Calculated properties

| Formula | Symmetry | Functional | N(E) within ~0.4 eV of EF [states/eV per atom] |
|---|---|---|---|
| LaY4In5 | P4/mmm | r²SCAN | 0.547 |